According to optB88-vdW, LaRhIn in P-62m (remark: doubtful: it includes the strain energy of another functional's geometry) has a heat of formation of -0.76 eV per atom.

At the GGA-PBEsol level, B2 NiAl ([001] axis strained uniaxially by +2.4%) (remark: without LO-TO splitting) shows a top zone-centre optical mode of 302 cm^-1.

According to GGA-PBEsol, Cu3S2Se in P-6m2 ([0001] axis strained uniaxially by -2.4%) (remark: doubtful) has an average lateral strain of 0.486 %.

At the rev-vdW-DF2 level, CdSnS2 in P4mm (under an applied pressure of 0.5 GPa) shows a relative volume change of -2.105 %.